Computed values

compound; space group; method; result
KLi6TaO6; R-3m; DFT (r2SCAN); "rms displacement of O along c at 298 K 0.077 Å; u_rms,⊥c(O, 298 K) 0.081 Å"
LiBeSb; P63mc; DFT (r2SCAN); "centroid of the Li-projected phonon DOS 267 1/cm; centroid of the Be-projected phonon DOS 409 1/cm; centroid of the Sb-projected phonon DOS 122 1/cm"
Ba3Sb2P; P-62m; r²SCAN+rVV10 and r²SCAN; "electron Fröhlich parameter α_e 0.768; electron polaron stabilization energy 15 meV; polaron-renormalized electron effective mass 0.24 m_0; hole–LO-phonon Fröhlich coupling α_h 1.04; polaron binding energy for holes 20 meV; polaron mass for holes 0.80 m_0"
BaCu2V2O8; I-42d, no. 122; DFT (r2SCAN); "√⟨u²⟩ per Cartesian component for Ba at 298 K 0.098 Å; √⟨u²⟩ per Cartesian component for Cu at 298 K 0.085 Å; √⟨u²⟩ per Cartesian component for V at 298 K 0.075 Å; √⟨u²⟩ per Cartesian component for O at 298 K 0.099 Å"